First-principles data

Q: What does DFT (PBEsol) give for a 2D form of H2 Hf1 Se1 [R-3m, no. 166] (1 layer)?
A: The ionisation energy is 5.41 eV.

Q: What does HSE06 hybrid DFT give for the (010) face of Cs1 H2 I1 [Pmmn, no. 59] (11.1 Å film)?
A: The ionisation energy is 5.78 eV.